Simulation summary

Formula	Space group	Method	Result
HfZrTiGeO<sub>8</sub>	P222, #16	r²SCAN	density ρ 6.946 g/cm3; mean nearest-neighbour distance 1.885 angstrom; unit cell dimension a 4.817 angstrom; unit cell dimension b 5.069 angstrom; c-axis length 5.074 angstrom; average distance from Ti to its 4 nearest neighbors 1.883 angstrom
HfTa<sub>2</sub>WO<sub>8</sub>	P-1, #2	GGA-PBEsol	density ρ 10.04 g/cm3; mean nearest-neighbour distance 2.018 angstrom; unit cell dimension a 4.885 angstrom; unit cell dimension b 5.710 angstrom; c-axis length 5.730 angstrom; average distance from W to its 6 nearest neighbors 2.036 angstrom
CdZrS<sub>3</sub>	R-3c, #167	GGA-PBEsol	density ρ 4.534 g/cm3; unit cell dimension a 6.619 angstrom; c-axis length 17.37 angstrom; average distance from Cd to its 3 nearest neighbors 2.476 angstrom
NaLi<sub>3</sub>InVO<sub>6</sub>	P1, #1	GGA-PBEsol	density ρ 3.470 g/cm3; mean nearest-neighbour distance 1.857 angstrom; unit cell dimension a 4.990 angstrom; unit cell dimension b 5.716 angstrom; c-axis length 5.836 angstrom; average distance from Li to its 4 nearest neighbors 1.991 angstrom
Ge2BiSbTe5	Cm	GGA-PBEsol	density ρ 6.708 g/cm3; mean nearest-neighbour distance 2.865 angstrom; unit cell dimension a 13.45 angstrom; unit cell dimension b 6.058 angstrom; c-axis length 9.515 angstrom; conventional unit-cell parameter β 134.6 °
Na<sub>3</sub>MnCAsO<sub>7</sub>	P2<sub>1</sub>/m, #11	GGA-PBEsol	density ρ 3.282 g/cm3; mean nearest-neighbour distance 1.756 angstrom; unit cell dimension a 5.170 angstrom; unit cell dimension b 6.912 angstrom; c-axis length 9.143 angstrom; conventional unit-cell parameter β 90.38 °
ordered K<sub>1.5</sub>Na<sub>0.5</sub>Ga<sub>3</sub>	I4mm, #107	LDA	density ρ 3.796 g/cm3; mean nearest-neighbour distance 2.782 angstrom; unit cell dimension a 5.984 angstrom; c-axis length 13.65 angstrom; mean nearest-neighbour (NN) separation for potassium 3.227 angstrom; mean nearest-neighbour (NN) separation for sodium 3.067 angstrom
ordered LaPd<sub>2</sub>As<sub>1.5</sub>P<sub>0.5</sub>	Amm2, #38	r²SCAN	density ρ 8.332 g/cm3; mean nearest-neighbour distance 2.604 angstrom; unit cell dimension a 6.109 angstrom; unit cell dimension b 6.088 angstrom; c-axis length 10.28 angstrom; average distance from As to its 5 nearest neighbors 2.560 angstrom
Mn<sub>2</sub>Fe<sub>3</sub>Pt<sub>3</sub>Ni<sub>4</sub>	Pm, #6	GGA-PBEsol	density ρ 12.44 g/cm3; mean nearest-neighbour distance 2.530 angstrom; unit cell dimension a 5.174 angstrom; unit cell dimension b 3.638 angstrom; c-axis length 8.203 angstrom; conventional unit-cell parameter β 108.4 °
ordered Zn<sub>0.4</sub>Cd<sub>0.6</sub>S<sub>0.2</sub>Se<sub>0.4</sub>Te<sub>0.4</sub>	Cm, #8	GGA-PBE	density ρ 5.300 g/cm3; mean nearest-neighbour distance 2.568 angstrom; unit cell dimension a 14.21 angstrom; unit cell dimension b 4.320 angstrom; c-axis length 10.66 angstrom; conventional unit-cell parameter β 119.0 °
InAl<sub>4</sub>GaN<sub>6</sub>	Cm, #8	GGA-PBE	density ρ 4.476 g/cm3; mean nearest-neighbour distance 1.923 angstrom; unit cell dimension a 11.84 angstrom; unit cell dimension b 3.206 angstrom; c-axis length 7.613 angstrom; conventional unit-cell parameter β 104.8 °
ordered Na<sub>0.5</sub>Li<sub>0.5</sub>TaO<sub>3</sub>	R3, #146	GGA-PBEsol	density ρ 7.149 g/cm3; mean nearest-neighbour distance 1.992 angstrom; unit cell dimension a 5.345 angstrom; average distance from Ta to its 6 nearest neighbors 1.988 angstrom
Ta<sub>3</sub>Ti	Fm-3m, #225	GGA-PBE	density ρ 13.65 g/cm3; mean nearest-neighbour distance 2.858 angstrom; unit cell dimension a 6.599 angstrom; average distance from Ta to its 8 nearest neighbors 2.858 angstrom; average distance from Ti to its 8 nearest neighbors 2.858 angstrom
HfWO<sub>4</sub>	Pc, #7	GGA-PBE	density ρ 10.59 g/cm3; mean nearest-neighbour distance 2.059 angstrom; unit cell dimension a 5.063 angstrom; unit cell dimension b 5.069 angstrom; c-axis length 5.330 angstrom; conventional unit-cell parameter β 102.2 °
LaNi<sub>2</sub>SiGe	Fmm2, #42	GGA-PBEsol	density ρ 7.242 g/cm3; mean nearest-neighbour distance 2.489 angstrom; average distance from Ge to its 5 nearest neighbors 2.422 angstrom; average distance from Si to its 5 nearest neighbors 2.366 angstrom
Y2ZnHg	Fm-3m	GGA-PBE	density ρ 7.510 g/cm3; mean nearest-neighbour distance 3.170 angstrom; unit cell dimension a 7.322 angstrom; average distance from Zn to its 8 nearest neighbors 3.170 angstrom; average distance from Hg to its 8 nearest neighbors 3.170 angstrom